We ran LDA on a (001)-oriented surface of cubic niobium aluminum carbide (Nb₃Al₂C) (P4₁32) (5.3 Å film) and found that its electron work function is 4.06 eV.

When the tetragonal intermetallic GdCuGa₃ (100) surface (I4mm) (6.1 Å film) is calculated with HSE, the electron work function is 4.12 eV.

We ran optB88-vdW on a (100)-oriented surface of tetragonal gold tin antimonide (AuSn₅Sb₄) (I4/mmm) (8.5 Å film) and found that its electron work function is 4.78 eV.

We ran GGA-PBEsol on the tetragonal intermetallic SrNi₄Ga₂ (101) surface (I4/mcm) (10.5 Å film) and found that its electron work function is 3.52 eV.

We ran v2-sregTM on the tetragonal intermetallic MoCo₃Al₂ (101) surface (P4/mmm) (7.9 Å film) and found that its electron work function is 4.22 eV.

We ran GGA-PBEsol on the (110) surface of Zr4CN3 (P4/mmm) (11.5 Å film) and found that its electron work function is 2.59 eV.

When the monoclinic intermetallic TiAgIn (100) surface (C2/m) (21.4 Å film) is calculated with HSE12 (remark: doubtful), the electron work function is 4.07 eV.

We ran GGA-PBEsol on a (111)-oriented surface of cubic calcium magnesium nitride (Ca₆Mg₂N) (Fm3̄m) (11.8 Å film) and found that its electron work function is 3.35 eV.

We ran r2SCAN+D3(BJ) on the trigonal Ti₆NO₂ (112̄0) surface (P3̄1m) (10.2 Å film) and found that its electron work function is 3.54 eV.

When the orthorhombic intermetallic PtAg (010) surface (Pmmn) (11.8 Å film) is calculated with HSE (remark: doubtful: the cells may differ in a second way, such as a distortion that only some of them made, so their differences needn't come from the stated change), the electron work function is 4.97 eV.

When the (010) surface of Hf4Zr2CN5 (C2/m) (4.8 Å film) is calculated with GGA-PBEsol, the electron work function is 3.42 eV.

When the monoclinic intermetallic FePt₃Ga (100) surface (C2/c) (4.4 Å film) is calculated with HSE, the electron work function is 4.95 eV.

When the (101) surface of AgCu5Zn4 (P4/mmm) (11.4 Å film) is calculated with HSE12s, the electron work function is 4.08 eV.

When the orthorhombic intermetallic YZn₃ (001) surface (Pnma) (9.9 Å film) is calculated with LDA, the electron work function is 3.46 eV.

When the tetragonal intermetallic Ta₂Ru₃IrAl₂ (110) surface (P4mm) (4.3 Å film) is calculated with r²SCAN, the electron work function is 4.68 eV.

When the tetragonal intermetallic AgCu₄ (110) surface (I4/mmm) (5.6 Å film) is calculated with HSE, the electron work function is 4.37 eV.